{"formula": "ordered Si0.5Ge0.3Sn0.2", "sg": "Cm, monoclinic", "xc": "LDA", "remark": "doubtful: the gap is so narrow that the bands may be crossed or inverted", "calculated bandgap [eV]": 0.03}
{"formula": "hexagonal PtSn", "xc": "r2SCAN+SOC", "calculated bandgap [eV]": 0.00, "observed": "band gap = 0 eV (B8_1, a metal, no gap)"}
{"formula": "strontium lanthanum niobium oxide SrLa2Nb2O9", "sg": "I4/mmm, tetragonal", "xc": "HSE06", "calculated bandgap [eV]": 3.00}
{"formula": "InGa5P2Sb4", "sg": "P3m1, trigonal", "case": "+0.75% equibiaxial strain in (0001)", "xc": "PBEsol", "calculated bandgap [eV]": 0.00}